Rb3DyBi2Te6 (C2/m) by r²SCAN+rVV10 → electron band mass 0.45 mₑ
Cs2PbZn2Se4 (C2/m) by r²SCAN+rVV10 → electron band mass 0.47 mₑ
Ca<sub>3</sub>FP<sub>2</sub> (C2/c, No. 15) by r2SCAN → electron band mass 1.30 mₑ
CdLiO<sub>4</sub>P (Pna2<sub>1</sub>, No. 33) by r2SCAN → electron band mass 0.47 mₑ
Br<sub>8</sub>K<sub>3</sub>Na<sub>3</sub>V (R-3m, No. 166) by r²SCAN+U+rVV10 → electron band mass 1.70 mₑ
Na3Li(NO3)4 (R32) by r2SCAN → electron band mass 2.00 mₑ
CaSSeSr (R3m, No. 160) by r²SCAN+rVV10 → electron band mass 0.41 mₑ
F<sub>6</sub>PbTi (R-3m, No. 166) by r2SCAN → electron band mass 9.50 mₑ